| Compound | Symmetry | Case | Method | Remark | Surface energy γ [J m-2] | expt. |
|---|---|---|---|---|---|---|
| ordered PbS0.5Se0.5(11-20) surface | R-3m, #166 | 6.5 Å film | PBE | - | 0.52 | - |
| tetragonal LiInO2(110) surface | - | 4.6 Å film | TPSS | doubtful: it includes the strain energy of another functional's geometry | 1.56 | - |
| WMoN2 | Imm2 | (100) surface, 4.3 Å film | LDA | doubtful: it includes the strain energy of another functional's geometry | 2.68 | - |
| anatase (TiO2) | - | (110)-oriented surface, 5.3 Å film | SevenNet-l3i5+D3(BJ) (machine-learned potential) | - | 1.25 | TiO2 (anatase, I41/amd): mean surface energy 0.7 J/m² |
| VMoNi4(100) surface | C2/m, #12 | 4.2 Å film | PBEsol | doubtful: it includes the strain energy of another functional's geometry | 2.51 | - |
| GeSiO4 | P21/c | (010) surface, 6.5 Å film | PBEsol | - | 1.17 | - |
| pyrite-type AuSb2(001) surface | - | 6.8 Å film | PBEsol | doubtful: it includes the strain energy of another functional's geometry | 0.70 | - |
| Be3ZnS2Se2 | R3m | (11-20) surface, 3.6 Å film | PBEsol | - | 0.36 | - |
| GaAs(11-20) surface | P6_3/mmc, #194 | 7.5 Å film | PET-OMat-S (machine-learned potential) | - | 0.23 | GaAs (zinc-blende, F-43m): surface energy 0.86 J/m² ((110) face) |
| NiSi2 | Fm-3m | (111) surface, 18.7 Å film | optB88-vdW | doubtful: it includes the strain energy of another functional's geometry | 1.11 | - |
| WGeSi(100) surface | I4mm, #107 | 8.1 Å film | PBE | doubtful: it includes the strain energy of another functional's geometry | 2.25 | - |
| W4Mo | C2/m | (100) surface, 6.4 Å film | MACE-MPA-0 (machine-learned potential) | - | 3.56 | - |